| Formula | Symmetry | Functional | Remark | Top optical phonon [cm⁻¹] |
|---|---|---|---|---|
| Sr2HfAlO6 | Fm-3m | PBEsol | without LO-TO splitting | 798 |